Crystal, Case, Functional, Remark, Result
α-cristobalite SiO2(101) surface with 2.4 trimethylsiloxy and 2.4 OH groups per nm², "band of the O-H stretch of weakly hydrogen-bonded OH bonded to Si (one mode per cell) at the reacting site after the step O-H* + HfCl4 → O-HfCl3* + HCl, 1.6 nm² per periodic cell", r2SCAN+rVV10, not checked against measurements; one of several forms of this termination; the product may have lower forms, "infrared intensity (per cell, field normal to the surface) 17 km/mol"
splitting of surface-bound SiH2I2 into adsorbed SiHI2 and one hydrogen adatom on the silicon-terminated (111) face of CoSi2 precovered with 6.3 iodine atoms per square nanometer, slab cell with a surface area of 1.12 nm², harmonic transition-state theory on optB88-vdW//rev-vdW-DF2, the same calculation in rev-vdW-DF2 missed its lab check on clean surfaces' barriers; the layer has a lower arrangement that the search missed, "log10 of the forward rate constant in s⁻¹ (200 °C) 3.4; log10 of the forward rate constant in s⁻¹ (300 °C) 5.1; log10 of the forward rate constant in s⁻¹ (400 °C) 6.4; log10 of the reaction probability per collision from the gas (300 °C, if the layer doesn't block it) -6.8"
fivefold site of ScF3(100), "ligand transfer F* + HI → I* + HF, which hands I to a top Sc atom (originally bonded to 5 F), 1.62 nm² slab cell", RPBE//r2SCAN+rVV10, r2SCAN+rVV10 missed its lab check on barriers; a barrierless path may exist; a higher saddle may lie on the way; the saddle covers only a later part of the step; the saddle covers only part of the step; the saddle may be that of another motion, reverse barrier (from the adsorbed products) -0.01 eV
"Ge(100)-(2×1), with one H on each dimer atom", "reaction Ge-H* + Zr(NMe2)4 → Ge-NMe2* + ZrH(NMe2)3 (ligand's swap with surface hydrogen), 1.28 nm² cell", transition-state theory on ωB97M-V//r2SCAN+rVV10, not checked against measurements; the products lie above the transition state, "log10 of the rate constant of crossing the barrier in s⁻¹ (from the adsorbed state, 100 °C) 0.2; log10 of the rate constant of crossing the barrier in s⁻¹ (from the adsorbed state, 200 °C) 2.6; log10 of the rate constant of crossing the barrier in s⁻¹ (from the adsorbed state, 300 °C) 4.1; log10 of the rate constant of crossing the barrier in s⁻¹ (from the adsorbed state, 400 °C) 5.2"
"Ir(111), with a quarter layer of O in fcc hollows (2×2)", "surface Ir atom (bonded to 9 Ir, and to Si of the adsorbate; 1.2 Å below the adsorbate-free surface's top heavy atom) beside intact adsorbed SiCl2, coverage 0.98 per nm²", RPBE ΔSCF on r2SCAN+rVV10 geometries, "its lab check passed, but had no case like this; a bond of the surface opens", "core-level Ir 4f7/2 binding energy (from the Fermi level, calibrated to one measured line) 60.57 eV; core-level Ir 4f7/2 binding-energy shift (relative to the substrate's own line) -0.23 eV"
a-InGaZnO (In:Ga:Zn = 1:4:1), "O atom (bonded to 1 In and 2 Ga; 3.23 Å from the defect) at an O vacancy (charge +2; the missing O was bonded to 2 Ga and 1 Zn; nearest metals Ga at 2.2 Å, Zn at 2.5 Å, Ga at 2.9 Å, Ga at 3.0 Å and Ga at 3.2 Å)", HSE06 on r2SCAN geometries, "such values missed their lab check; a learned potential made the glass; includes a lasting rearrangement of the glass; the sign means little, as η is near 1", quadrupole coupling C_Q of ¹⁷O 3.53 MHz
Ga2O3 (amorphous), "O atom (bonded to 3 Ga; 2.23 Å from the defect) at interstitial H (charge -1; as H on metal; nearest metals Ga at 1.5 Å, Ga at 2.6 Å, Ga at 2.6 Å, Ga at 2.7 Å and Ga at 3.4 Å)", LAK on r2SCAN geometries, such values missed their lab check; a learned potential made the glass; usually not the lowest form at this charge, quadrupole coupling C_Q of ¹⁷O 4.74 MHz
dissociative step SiH2SiH2* → 2 SiH2* on the Si-terminated Mo3Si(110) slab precovered to 4.4 Cl nm⁻², slab cell with a surface area of 1.35 nm², harmonic transition-state theory on optB88-vdW//rev-vdW-DF2, "the same calculation in rev-vdW-DF2 missed its lab check on clean surfaces' barriers; the barrier may be too high, as the path starts above the reactants' lowest state; no saddle was found on the path", "log10 of the forward rate constant in s⁻¹ (200 °C) 7.1; log10 of the forward rate constant in s⁻¹ (300 °C) 8.2; log10 of the forward rate constant in s⁻¹ (400 °C) 9.0; log10 of the backward rate constant in s⁻¹ (300 °C, per site at unit coverages) 5.2"